platinum (Pt) in #225, self-supporting film (orientation (111), thickness 1.13 nm), 5 atomic layers, with 7.5 N atoms/nm² adsorbed in an ordered layer on the top face by PBEsol (remark: the adsorbed layer is unstable against desorbing as molecules) → separation of atomic planes 1 and 2 from the top after relaxation 2.339 Å, separation of atomic planes 2 and 3 from the top after relaxation 2.274 Å, separation of atomic planes 3 and 4 from the top after relaxation 2.256 Å
gallium mononitride (GaN) in #186, Ca replacing Ga at an edge-type threading dislocation with an a-type Burgers vector, Burgers vector 1/3⟨11-20⟩, line along [0001], glide plane (1-100), core structure: 8 ring, one defect per 10.4 Å of line by dielectric-dependent r²SCAN hybrid on r²SCAN geometries (remark: the same calculation in r2SCAN missed its lab check in Si; the clean core has a lower form, which was corrected for; the core shifts or is rebuilt, so it depends on the defects' spacing) → dislocation binding energy of the defect with charge -1, positive if attractive 3.37 eV